AlN₃Sc₂ (P-3m1, trigonal) | r2SCAN meta-GGA | heat of formation: -1.90 eV per atom
GeHfMg₂O₆ (R3, rhombohedral) | SevenNet-l3i5 (machine-learned potential) | heat of formation: -2.62 eV per atom
BN (boron nitride) (P6₃/mmc, hexagonal), NiAs-type starting geometry | rev-vdW-DF2 | heat of formation: 0.40 eV per atom; vs experiment: BN (phase not stated): formation enthalpy = -59.97 kcal/mol (298 K, crystalline, fluorine bomb calorimetry)
CdClS₂Sc (P2/m, monoclinic) | MACE-MPA-0 (machine-learned potential) | heat of formation: -1.16 eV per atom
Al₃BN₆Sc₂ (Cm, monoclinic) | SevenNet-0 (machine-learned potential) | heat of formation: -1.29 eV per atom
HfSnTe₄ (P-4m2, tetragonal) | MACE-MPA-0 (machine-learned potential) (remark: doubtful) | heat of formation: -0.32 eV per atom
C₂CdHf₄Sn (P-6m2, hexagonal) | TPSS (remark: doubtful: it includes the strain energy of another functional's geometry) | heat of formation: -0.76 eV per atom
MgSc₂Si₂ (P4mm, tetragonal) | PET-OMAD-S+D3(BJ) (machine-learned potential) | heat of formation: 0.01 eV per atom
MgO₃Sn₂ (P2₁/m, monoclinic) | DFT (PBEsol) | heat of formation: -1.69 eV per atom
CdN2 (I4/mmm) | DFT-LDA | heat of formation: 0.49 eV per atom
GeSiSn₂ (Pm, monoclinic) | DFT (PBE) | heat of formation: 0.09 eV per atom
Co₂Fe₂NiPd (P4/mmm, tetragonal) | TPSS (remark: doubtful: it includes the strain energy of another functional's geometry) | heat of formation: 0.03 eV per atom